Computed values

According to HSE06+BSE, SrHOBr in P6_3mc, no. 186 has a refractive index at 589 nm with excitons of 1.896.
According to HSE06+BSE, SrK2S2 in P-3m1, no. 164 has a refractive index at 589 nm with excitons of 2.284.
At the HSE06+BSE level, L-Mg2NF (under 20 GPa) shows a refractive index at 589 nm with excitons of 1.927.
According to HSE06+BSE, rocksalt barium monoxide in Fm-3m, no. 225 has a refractive index at 589 nm with excitons of 2.133. Measurements on it find a refractive index of 1.98 (rock-salt, at 589 nm).
According to HSE06+BSE, CsRbAl2S4 in C2 has a refractive index at 589 nm with excitons of 2.056.
At the HSE06+BSE level, Ca4AlGa3O10 in Fmm2 shows a refractive index at 589 nm with excitons of 1.889.